{"compound": "Bi2AsS2", "space_group": "C2/m", "method": "r2SCAN+D4", "density [g/cm³]": 7.14, "energy above competing phases [meV/atom]": 15}